Computed values

With HSE06, we obtain for a neutral missing Zn atom (v_Zn) in Sc4AgCu2Zn in No. 166 (simulation box of 32 atoms) a D(E) averaged from about 0.4 eV below to about 0.4 eV above EF of 0.577 states/eV per atom.

Calculations on Ag2AlInSe4 in C2 with PET-OMat-S (machine-learned potential) yield an average volume per atom of 27.1 A^3/atom.

With r2SCAN, we obtain for Sc8AlInBi2N4 in No. 44 a D(E) averaged from about 0.4 eV below to about 0.4 eV above EF of 0.459 states/eV per atom and a mixing energy relative to Sc4InBiN2 and Sc4AlBiN2 in the P-6m2 structure of 1.227 meV atom⁻¹.

With HSE06, we obtain for a neutral missing Se atom (v_Se) (next to 1 Mn and 2 Pt) in a sheet of MnPt2Se6 (simulation box of 27 atoms) an ionization potential (IP) of 5.65 eV.

With MACE-MPA-0 (machine-learned potential), we obtain for Ag2In9Pb in No. 12 (large pair separation) an E(pair) − E(isolated defects) of -0.028 eV.

With PET-OMat-S (machine-learned potential), we obtain for Ag substituting for Mg in Mg2Cu3P in P63/mmc (1 in 12) a substitution energy E_sub of 0.36 eV.

Calculations on the (110) surface of Ag9Cu in P4/mmm (6.1 Å film) with LDA yield a D(E) averaged from about 0.2 eV below to about 0.2 eV above EF of 0.287 states/eV per atom.

With HSE06, we obtain for MgAlInTe4 in No. 40 a theoretical band gap Eg of 1.75 eV.

Calculations on rock-salt lead polonide(110) (d_slab = 9.3 Å) with r2SCAN yield an ionization potential (IP) of 4.71 eV.

With r2SCAN, we obtain for SrNi2ZnF8 in Cmmm a maximum local spin moment of 1.760 μ_B.

Calculations on neutral interstitial O (O_i) in rock-salt tantalum(IV) carbide (simulation box of 32 atoms) with optB88-vdW yield a D(E) averaged from about 0.4 eV below to about 0.4 eV above EF of 0.299 states/eV per atom.

With PBEsol+DMFT, we obtain for L21 MnCo2Sn a maximum PM-phase persistent d-shell moment of 3.516 μ_B and a maximum short-time (τ = 0) d-shell moment of 3.672 μ_B.

With MS-PBEl, we obtain for palladium ditelluride in No. 164 a D(E) averaged from about 0.4 eV below to about 0.4 eV above EF of 0.448 states/eV per atom.

With r2SCAN, we obtain for Co6Mg3AlSi2 in No. 71 an average nearest-neighbor distance around Al (CN = 8) of 2.504 Å.

Calculations on B13C2 in R-3m with SCAN yield a D(E) averaged from about 0.4 eV below to about 0.4 eV above EF of 0.221 states/eV per atom.

Calculations on Br substituting for S (Br_S) in titanium monosulphide in No. 187 (on 1 of 18 sublattice sites) with PBEsol yield a D(E) averaged from about 0.4 eV below to about 0.4 eV above EF of 0.342 states/eV per atom.

With r2SCAN+rVV10, we obtain for Y2CrFe in No. 160 a D(E) averaged from about 0.4 eV below to about 0.4 eV above EF of 1.035 states/eV per atom.

With PBEsol, we obtain for a film, in (001) orientation, of BiF2Cl (~14 Å thick, indexed on the ordered crystal's axes, outermost F replaced by Br) an electron affinity χ of 4.63 eV.

With r2SCAN+SOC, we obtain for LaIrGeN(100) in No. 129 (d_slab = 12.1 Å) a D(E) averaged from about 0.2 eV below to about 0.2 eV above EF of 0.278 states/eV per atom.

With PBEsol, we obtain for Rb2PbSnGeSe4 in No. 8 a theoretical band gap Eg of 0.78 eV.

Calculations on Nb substituting for vanadium (Nb_V) (site 1 of 2) in V3Cr5 in No. 65 (on 1 of 12 sublattice sites) with optB88-vdW yield a D(E) averaged from about 0.4 eV below to about 0.4 eV above EF of 0.768 states/eV per atom.

Calculations on Pt substituting for Cu (Pt_Cu) in YbPdCu4 in No. 216 (on 1 of 16 sublattice sites) with r2SCAN yield a substitution energy E_sub of -1.07 eV.

Calculations on Sn substituting for Ge (Sn_Ge) in Sc4Ge2O in No. 139 (on 1 of 10 sublattice sites) with HSE06 yield a D(E) averaged from about 0.4 eV below to about 0.4 eV above EF of 0.601 states/eV per atom.

Calculations on Fe2Co2Al7(010) in No. 12 (d_slab = 7.4 Å) with EAM (force field) yield a surface energy of 1.37 J/m2.